Calculated properties

## Cs2O6IBr (Cm, No. 8)
MACE-MPA-0 (machine-learned potential) results
formation energy per atom: -1.01 eV per atom

## MgSiO3 (R3c, No. 161)
r²SCAN results
formation energy per atom: -2.85 eV per atom
experimental value: MgSiO3 (enstatite, Pbca): formation enthalpy -1550 kJ/mol (298 K)

## wurtzite ZnS (P63mc, No. 186), started as wurtzite
r²SCAN results
formation energy per atom: -0.98 eV per atom
experimental value: ZnS (sphalerite, F-43m): formation enthalpy -205.98 kJ/mol (298.15 K)

## TaTiN (P4/nmm, No. 129)
r²SCAN results
remark: doubtful: it includes the strain energy of another functional's geometry
formation energy per atom: -0.91 eV per atom

## LaNi2Sn2 (I4/mmm, No. 139)
PBEsol results
formation energy per atom: -0.56 eV per atom

## Ca4LaCo5 (P21/m, No. 11)
PBE results
formation energy per atom: 0.09 eV per atom

## SnWS2Te2 (P3m1, No. 156)
rev-vdW-DF2 results
formation energy per atom: -0.25 eV per atom

## NiO2 (Cmcm, No. 63)
PBE results
remark: doubtful: it includes the strain energy of another functional's geometry
formation energy per atom: -0.49 eV per atom

## Ag3CuIn8 (C222, No. 21)
PBE results
formation energy per atom: -0.03 eV per atom

## ordered InAs0.25Sb0.75 (Cmmm, No. 65)
PBEsol results
formation energy per atom: 0.08 eV per atom

## Al3P2As (Imm2)
PBE results
formation energy per atom: -0.61 eV per atom

## cubic Laves phase SrPd2
RPBE results
formation energy per atom: -0.69 eV per atom

## ordered GeSe0.375Te0.625 (Cm, No. 8)
PBEsol results
formation energy per atom: -0.15 eV per atom

## Pd2AgAu (Fm-3m, No. 225)
PET-OMat-S (machine-learned potential) results
formation energy per atom: -0.07 eV per atom

## ordered Ge0.5Si0.5C (P3m1, No. 156)
r²SCAN results
formation energy per atom: 0.00 eV per atom

## Na8GaNbO8 (C2/m)
LDA results
formation energy per atom: -1.84 eV per atom

## PdCo (P3m1, No. 156)
PBEsol results
formation energy per atom: 0.09 eV per atom

## SnGe4SiN8 (Pm)
PBEsol results
remark: doubtful
formation energy per atom: -0.26 eV per atom

## Ba2Pd4PSb3 (P4mm, No. 99)
PW91 results
remark: doubtful: it includes the strain energy of another functional's geometry
formation energy per atom: -0.71 eV per atom

## ordered Cd0.75Zn0.25S (Cm, No. 8)
PET-MAD-S 1.6 (machine-learned potential) results
formation energy per atom: -0.86 eV per atom

## RbK2Fe2O4 (Fdd2, No. 43)
PBE+U results
formation energy per atom: -1.59 eV per atom

## MgHg2Zn5Te8 (P3m1, No. 156)
PET-MAD-S 1.6 (machine-learned potential) results
formation energy per atom: -0.54 eV per atom

## Sn2SiGeO8 (Imm2, No. 44)
LDA results
remark: doubtful: it includes the strain energy of another functional's geometry
formation energy per atom: -2.25 eV per atom

## Sr2ZrTiO6 (P4/mmm, No. 123)
r²SCAN results
remark: doubtful: it includes the strain energy of another functional's geometry
formation energy per atom: -3.53 eV per atom